Simulation summary

Al(CH3CH(CH2)CH3)2(EtCp) adsorbed on Al/Ni-terminated NiAl(110) by detailed balance with unit sticking on rev-vdW-DF2 (remark: this method missed its lab check on binding energies; some starts fell apart, so it may be short-lived) => log10 of the desorption rate constant in s⁻¹ at 200 °C 6.2, log10 of the desorption rate constant in s⁻¹ at 300 °C 8.4, log10 of the desorption rate constant in s⁻¹ at 400 °C 10.0
MoO$_{2}$Br$_{2}$* on Si-terminated Mo$_{3}$Si(110) by detailed balance with unit sticking on optB88-vdW//rev-vdW-DF2 (remark: the same calculation in rev-vdW-DF2 missed its lab check on binding energies) => log10 of the desorption rate constant in s⁻¹ at 200 °C -16.2, log10 of the desorption rate constant in s⁻¹ at 300 °C -10.1, log10 of the desorption rate constant in s⁻¹ at 400 °C -5.9
HI* on W(110) by detailed balance with unit sticking on optB88-vdW//rev-vdW-DF2 (remark: the same calculation in rev-vdW-DF2 missed its lab check on binding energies) => log10 of the desorption rate constant in s⁻¹ at 200 °C 7.1, log10 of the desorption rate constant in s⁻¹ at 300 °C 8.4, log10 of the desorption rate constant in s⁻¹ at 400 °C 9.4
SiCl$_{3}$N(CH$_{3}$)$_{2}$/ScSi(010) (Sc/Si-terminated, axis convention c < a < b) by detailed balance with unit sticking on r²SCAN+rVV10//rev-vdW-DF2 (remark: the same calculation in rev-vdW-DF2 missed its lab check on binding energies; some starts fell apart, so it may be short-lived) => log10 of the desorption rate constant in s⁻¹ at 200 °C 7.0, log10 of the desorption rate constant in s⁻¹ at 300 °C 8.7, log10 of the desorption rate constant in s⁻¹ at 400 °C 9.8